Calculations on a neutral As vacancy in CaGa2As2O7 (R32) (36-atom cell, from the pure elements) with HSE06 hybrid DFT (remark: doubtful) yield a ΔE<sub>f</sub> of 8.32 eV.
Calculations on Mo substituting for W in Cr2Hf2WC5 (R-3m) (1 in 4) with r²SCAN+rVV10 yield a DOS within ~0.4 eV of E<sub>F</sub> of 0.307 states/eV per atom, a spin polarisation near the Fermi level of 37.69 %, a total spin moment per cell of 17.08 μ_B and a largest on-site spin moment of 2.250 μ_B.